DFT results

InGeTe [R-3m, no. 166], Sn on the In site (SnIn), 1-in-8 replacement by r2SCAN+D3(BJ) (remark: doubtful) → lattice constant c 36.70 Å
NaBiTi2O6 [P4mm, no. 99], Sn on the Bi site (SnBi), 1-in-4 replacement by r2SCAN meta-GGA (remark: doubtful) → lattice constant c 4.419 Å
Pd2Si [P31m, no. 157], Bi on the Pd site (BiPd) (4-fold site), 1-in-18 replacement by r2SCAN meta-GGA → lattice constant c 3.481 Å, average nearest-neighbor distance at the 4-coordinate dopant site 2.836 Å, ΔV/V (per-atom volumes) 6.020 %
BiNiF6 [R-3, no. 148] by r2SCAN meta-GGA → lattice constant c 14.35 Å
HgIn4Sb4Se [Cm, no. 8] by DFT (PBEsol) → lattice constant c 18.64 Å, theoretical density 6.049 g/cm^3, mean nearest-neighbour (NN) spacing 2.756 Å, avg. distance from Hg to its 4 NNs 2.779 Å
Ba2LaRuO6 [R-3, no. 148], Se on the O site (SeO), 1-in-18 replacement by HSE06 hybrid DFT (remark: not the ground state) → lattice constant c 15.03 Å, d_avg (doped site to nearest atom) 2.472 Å, ΔV/V (per-atom volumes) 5.696 %
Ti5Se4 [I4/m, no. 87], La on the Ti site (LaTi) (7-fold site), 10% La doping by r2SCAN meta-GGA → lattice constant c 3.576 Å, average nearest-neighbor distance at the 7-coordinate dopant site 3.020 Å, ΔV/V (per-atom volumes) 11.88 %
RuPdSi4 [R-3m], Al substituting for Si (4-fold site), 25% Al by r2SCAN meta-GGA (remark: doubtful) → lattice constant c 20.18 Å
La2CuZn4Al3 [P-4m2, no. 115], Cd on the Al site (CdAl) (4-fold site), 16.7% Cd doping by r2SCAN meta-GGA (remark: doubtful) → lattice constant c 10.45 Å
Pb3SnTe4 [R-3m, no. 166], I on the Te site (ITe) (next to 3 Pb and 3 Sn), 1-in-16 replacement by r2SCAN meta-GGA (remark: doubtful: two programs disagree under PBEsol) → lattice constant c 44.80 Å
ordered Ba0.5Sr0.5Cl2 [R-3m, no. 166], I on the Cl site (ICl) (10-fold site), 1-in-16 replacement by r2SCAN meta-GGA (remark: doubtful) → lattice constant c 24.84 Å
ordered chalcopyrite ZnSnP2, F on the P site (FP), 1-in-16 replacement by r2SCAN meta-GGA → lattice constant c 11.12 Å, average nearest-neighbor distance at the 4-coordinate dopant site 2.504 Å, ΔV/V (per-atom volumes) -1.585 %